First-principles data

| compound | symmetry | system | functional | remark | result |
|---|---|---|---|---|---|
| In-doped SiGe (F-43m, 7.3×10²⁰ cm⁻³, 3.12% of Si sites substituted) | - | chemically ordered alloy, periodic neutral impurities, r2SCAN lattice of the undoped host, spin-orbit coupling neglected | LAK on r2SCAN geometries | the same calculation in HSE06 missed its lab check | hole optical mass 0.347 m0; bare free-carrier plasmon energy 1.71 eV |
| wurtzite GaN | P63mc | Mg migration by the vacancy mechanism, path: the lowest for long-range travel within one plane, on Ga's site, paired with a vacancy of Ga, charge -4 | DFT-HSE06 | the pair may not be bound; a rival form or path lies close; not checked against measurements | lowest principal component of the activation elastic dipole tensor, transition state minus the orientation average of the ground state (positive if the crystal expands) -12.1 eV; ΔP_2 (ΔP_1 ≤ ΔP_2 ≤ ΔP_3), principal values of the saddle-point elastic dipole minus the orientation-averaged ground-state dipole, positive = expansive -3.0 eV; max. principal value of the migration dipole tensor, transition state minus orientational average of the ground state (> 0 for expansion) 5.4 eV |
| gaseous Co(CO)2(NO)(CNMe) | - | name: dicarbonyl(methyl isocyanide)(nitrosyl)cobalt | ωB97M-V//ωB97X-D3(BJ) | spin-contaminated | E(cation, optimized) − E(cation, neutral geometry) -0.56 eV |
| non-crystalline In-Zn oxide of metal composition In:Zn = 1:1 | - | metal with a share of the trapped electrons at an O vacancy (charge 0) | LAK on r2SCAN geometries | such values missed their lab check, which had only other elements; a learned potential made the glass; some sites may ionize in a larger cell; some sites aren't minima in HSE06; some sites include a lasting rearrangement of the glass | absolute value of C_Q(¹¹⁵In), averaged over 15 In-occupied sites 240 MHz; min. absolute ¹¹⁵In QCC (C_Q, 15 In sites) 113 MHz; magnitude of the ¹¹⁵In NQCC C_Q, highest of 15 In-occupied sites 337 MHz; spread (1 s.d.) in the absolute value of the nuclear quadrupole coupling constant C_Q of ¹¹⁵In among 15 sites where the atom is indium 58 MHz; mean abs(C_Q) of ¹¹⁵In bonded to 3 O (5 sites) 292 MHz; mean abs(C_Q) of ¹¹⁵In bonded to 4 O (6 sites) 233 MHz |